DFT results

With ωB97M-V/SMD//B3LYP-D4 with no outer waters, we obtain for [Sb(C2H4NO2)(OH)5]⁻(aq) (octahedral, singlet, ligand bound by 1 amine N; ligand, in any protonation state: glycinate) a Wiberg bond order from Sb to the ligand's amine N of 0.40, a lowest Wiberg bond order from Sb to hydroxide of 0.57 and a highest Wiberg bond order from Sb to hydroxide of 0.62.